Simulation summary

Fe2BP3O12 (P63/m, No. 176), (10-11) surface plane, terminated by O (out of FePO2) over O, FePO (out of FePO2) and O, from the bulk band edges by HSE06 -> ionization potential 8.70 eV
Ag2In2TeSe3 (C2), (110) surface, ending in Te over In, from the bulk band edges by HSE06 -> ionization potential 5.71 eV